Computed values

DFT (PBEsol) predicts that a sheet of Bi4SeTe5 has a calculated direct band gap of 1.175 eV.

r2SCAN meta-GGA gives Ge2HfZrO6 (I4mm, #107) (under an applied pressure of 6 GPa) a calculated direct band gap of 2.456 eV.

HSE06@PBE predicts that Be3CS (P3m1, #156) (-3.6% (0001) biaxial strain, out-of-plane dimension fixed) has a calculated direct band gap of 2.764 eV.

DFT (PBEsol) gives Sc2InGaO6 (P-3m1) a calculated direct band gap of 2.186 eV.

r2SCAN meta-GGA predicts that Si5GeN8 (Cc) (-2.4% uniaxial strain along [100]) has a calculated direct band gap of 4.984 eV.

SCAN gives AgTe (Pnma) a calculated direct band gap of 0.406 eV. In experiments on AgTe (Pnma), the band gap is 0.73 eV (orthorhombic).

HSE06@PBE gives trigonal indium sulfide (P-3m1, #164) (+2% (0001) biaxial strain, out-of-plane dimension fixed) a calculated direct band gap of 1.817 eV. Experimentally, unstrained In2S3 (β, tetragonal, spinel type, I41/amd) has a smallest direct gap of 2.03 eV.

HSE06 hybrid DFT predicts that ScAlN2 (P4/mmm) (+1.6% biaxial strain in the (100) plane) has a calculated direct band gap of 1.775 eV.

DFT-LDA gives Li3Ag3I5Br (P3m1, #156) a calculated direct band gap of 1.497 eV.

DFT (PBEsol) gives BiGaO3 (P6_3/mmc, #194) (under an applied pressure of 3 GPa) a calculated direct band gap of 1.724 eV.

DFT (PBE) predicts that LiTaF3 (R-3) has a calculated direct band gap of 0.312 eV.

HSE06@PBE gives AlGe2TaO6 (P4/mmm) (at 10 GPa) a calculated direct band gap of 2.338 eV.

HSE06@PBE predicts that Sn3SiO8 (R-3) (+1.6% biaxial strain in the (0001) plane) has a calculated direct band gap of 2.769 eV.

r2SCAN meta-GGA predicts that Ge2Sb2Se5 (Cm) (+1.6% biaxial strain in the (010) plane) has a calculated direct band gap of 0.371 eV.

PBE+U gives rutile TiO2 (P42/mnm) a calculated direct band gap of 1.909 eV. When it is measured, the smallest direct gap is 3.2 eV (rutile).

HSE06@PBE gives SnGe3Si2N8 (Pm) (+1% biaxial strain in the (001) plane) a calculated direct band gap of 3.558 eV.